Q: What does HSE06 on r2SCAN geometries give for a Ga atom (bonded to 4 O; 3.64 Å from the defect) at an O vacancy holding one H (charge -1; as H on metal; the missing O was bonded to 2 In and 1 Ga; nearest metals Ga at 1.6 Å, In at 2.4 Å, In at 2.5 Å, Ga at 3.2 Å and Ga at 3.4 Å) in amorphous In-Ga oxide (In:Ga = 1:2) (remark: such values missed their lab check; a learned potential made the glass; metals trap two of the electrons, and in HSE06 such forms are almost never as stable as charge +1; includes a lasting rearrangement of the glass; the sign means little, as η is near 1)?
A: The ⁷¹Ga quadrupolar coupling constant C_Q is 13.7 MHz.

Task: estimate the r2SCAN with semicore states result for a Ga atom (bonded to 5 O at 1.87 to 2.18 Å) in Ga-Zn-O in the amorphous phase (Ga:Zn at. ratio 5:1) (pristine, quenched model 5) (remark: such values missed their lab check; a learned potential made the glass).
Answer: ⁷¹Ga quadrupolar coupling constant C_Q -21.5 MHz

Q: What does HSE06 on r2SCAN geometries give for a Ga atom (bonded to 4 O; 3.22 Å from the defect) at an O vacancy holding one H (charge +1; as H on metal; the missing O was bonded to 1 In and 2 Ga; nearest metals Ga at 1.6 Å, In at 2.3 Å, Ga at 2.7 Å, Ga at 2.9 Å and Ga at 3.2 Å) in In-Ga-O in the amorphous phase (In:Ga at. ratio 1:5) (remark: such values missed their lab check; a learned potential made the glass; includes a lasting rearrangement of the glass; the sign means little, as η is near 1)?
A: The ⁷¹Ga quadrupolar coupling constant C_Q is -18.3 MHz.

Task: estimate the r²SCAN result for a Ga atom (bonded to 4 O; 2.78 Å from the defect) at an O vacancy holding one H (charge +1; as H on metal; the missing O was bonded to 1 In and 2 Ga; nearest metals Ga at 1.6 Å, In at 2.5 Å, Ga at 2.8 Å, Ga at 2.8 Å and In at 3.2 Å) in amorphous In-Ga-Zn-O (In:Ga:Zn = 2:3:1) (remark: such values missed their lab check; a learned potential made the glass; includes a lasting rearrangement of the glass).
Answer: ⁷¹Ga quadrupolar coupling constant C_Q 17.7 MHz and ηQ 0.34

Q: What does r²SCAN give for a Ga atom (bonded to 4 O; 3.39 Å from the defect) at an O vacancy (charge 0; the missing O was bonded to 1 Ga and 3 Zn; nearest metals Zn at 1.6 Å, Ga at 1.7 Å, Zn at 2.3 Å, Zn at 2.5 Å and In at 3.2 Å) in amorphous In-Ga-Zn-O (In:Ga:Zn = 3:2:1) (remark: such values missed their lab check; a learned potential made the glass)?
A: The ⁷¹Ga quadrupolar coupling constant C_Q is 19.5 MHz and the ηQ is 0.56.

Task: estimate the LAK on r2SCAN geometries result for a Ga atom (bonded to 4 O; 2.73 Å from the defect) at interstitial H (charge +1; as a hydroxyl; nearest metals Zn at 2.5 Å, Ga at 2.7 Å, In at 2.8 Å, Zn at 3.0 Å and Zn at 3.1 Å) in amorphous In-Ga-Zn oxide (In:Ga:Zn = 1:3:6) (remark: such values missed their lab check; a learned potential made the glass).
Answer: ⁷¹Ga quadrupolar coupling constant C_Q 12.5 MHz

Q: What does HSE06 on r2SCAN geometries give for a Ga atom (bonded to 4 O; to 5 O without the defect; 2.37 Å from the defect) at an O vacancy (charge +2; the missing O was bonded to 4 Ga; nearest metals Ga at 2.1 Å, Ga at 2.1 Å, Ga at 2.3 Å, Ga at 2.4 Å and Ga at 3.1 Å) in amorphous Ga2O3 (remark: such values missed their lab check; a learned potential made the glass)?
A: The ⁷¹Ga quadrupolar coupling constant C_Q is -11.7 MHz.

Q: What does LAK on r2SCAN geometries give for a Ga atom (bonded to 5 O at 1.88 to 2.12 Å) in amorphous In-Ga-Zn-O (In:Ga:Zn = 1:4:1) (pristine, quenched model 4) (remark: such values missed their lab check; a learned potential made the glass; the sign means little, as η is near 1)?
A: The ⁷¹Ga quadrupolar coupling constant C_Q is -10.0 MHz.

Q: What does r2SCAN with semicore states give for a Ga atom (bonded to 4 O at 1.81 to 1.90 Å) (the higher in coupling of 2 such) in Ga-Zn-O in the amorphous phase (Ga:Zn at. ratio 1:1) (pristine, quenched model 4) (remark: such values missed their lab check; a learned potential made the glass)?
A: The ⁷¹Ga quadrupolar coupling constant C_Q is 20.3 MHz.

Q: What does LAK on r2SCAN geometries give for a Ga atom (bonded to 4 O; to 5 O without the defect; 3.85 Å from the defect) at an O vacancy (charge +2; the missing O was bonded to 2 In and 2 Zn; nearest metals In at 2.0 Å, In at 2.2 Å, Zn at 2.6 Å, Zn at 2.9 Å and Zn at 3.1 Å) in amorphous In-Ga-Zn-O (In:Ga:Zn = 3:1:1) (remark: such values missed their lab check; a learned potential made the glass; includes a lasting rearrangement of the glass)?
A: The ⁷¹Ga quadrupolar coupling constant C_Q is -30.4 MHz.

Task: estimate the r2SCAN with semicore states result for a Ga atom (bonded to 4 O at 1.85 to 1.89 Å) in Ga-Zn-O in the amorphous phase (Ga:Zn at. ratio 2:1) (pristine, quenched model 8) (remark: such values missed their lab check; a learned potential made the glass).
Answer: ⁷¹Ga quadrupolar coupling constant C_Q 14.3 MHz

Q: What does HSE06 on r2SCAN geometries give for a Ga atom (bonded to 4 O; 3.61 Å from the defect) at an O vacancy holding one H (charge +1; as H on metal; the missing O was bonded to 1 In and 2 Ga; nearest metals Ga at 1.8 Å, Ga at 2.2 Å, In at 3.3 Å, In at 3.4 Å and Ga at 3.5 Å) in amorphous In-Ga-Zn-O (In:Ga:Zn = 1:2:1) (remark: such values missed their lab check; a learned potential made the glass)?
A: The ⁷¹Ga quadrupolar coupling constant C_Q is 16.9 MHz.

Q: What does HSE06 on r2SCAN geometries give for a Ga atom (neighbours O at 1.83, 1.84 and 1.86 Å; H at 1.61 Å; nearest metal Ga at 3.06 Å; 1.61 Å from the defect) at an O vacancy holding two H (charge +2; as one H on metal and a hydroxyl; the missing O was bonded to 2 In and 2 Ga; nearest metals Ga at 1.8 Å, Ga at 1.9 Å, In at 2.7 Å, In at 3.2 Å and Ga at 3.5 Å) in In-Ga-O in the amorphous phase (In:Ga at. ratio 2:1) (remark: such values missed their lab check; a learned potential made the glass; includes a lasting rearrangement of the glass)?
A: The ⁷¹Ga quadrupolar coupling constant C_Q is 13.7 MHz and the ηQ is 0.49.

Q: What does LAK on r2SCAN geometries give for a Ga atom (neighbours O at 1.84, 1.86 and 1.89 Å; H at 1.56 Å; nearest metal Zn at 2.77 Å; 1.56 Å from the defect) at an O vacancy with one H 3.8 Å away (charge -1; as H on metal; the missing O was bonded to 2 Ga and 1 Zn; the metals nearest to the vacant site are Zn at 1.7 Å, Ga at 1.8 Å, Zn at 2.1 Å, Zn at 2.4 Å and Zn at 2.8 Å) in Ga-Zn-O in the amorphous phase (Ga:Zn at. ratio 1:2) (remark: such values missed their lab check; a learned potential made the glass; metals trap two of the electrons, and in HSE06 such forms are almost never as stable as charge +1; the sign means little, as η is near 1)?
A: The ⁷¹Ga quadrupolar coupling constant C_Q is 25.0 MHz and the ηQ is 0.89.